Task: estimate the optB88-vdW//rev-vdW-DF2 result for the SiCl-elimination step cyclo[CH(SiCl)CHCHCHCH]* → (Cp)* + SiCl* on a Mo/Si-terminated tetragonal MoSi₂(110) slab (remark: not checked against measurements).
Answer: reaction energy (each species adsorbed separately) 0.26 eV